Simulation summary

## Fe3AuO (Cmcm), N_O center, sublattice concentration 1/6
HISS results
total spin moment per cell: 61.21 Bohr magnetons
largest atomic spin magnetic moment: 3.373 Bohr magnetons

## RbYIn2Cl6 (R3), neutral Vac_Cl center (site 2 of 2), 30 atoms per supercell
DFT-PBEsol results
total spin moment per cell: 1 Bohr magnetons
largest atomic spin magnetic moment: 0.193 Bohr magnetons